First-principles data

Formula & Symmetry & Functional & Remark & E_mix (ref. MgHgSe2 and CdHgSe2, both C2/c) [meV/atom] \\
\hline
ordered Mg0.125Cd0.375Hg0.5Se & C2, #5 & DFT (r2SCAN) & doubtful: it includes the strain energy of another functional's geometry & 0.972 \\